La2YIn3Te6 (C2/m), neutral Te-on-In antisite (site 1 of 2), 36-atom cell by r²SCAN -> mean outward NN displacement Δr around the defect 0.178 Å, largest displacement magnitude among host-lattice atoms 0.516 Å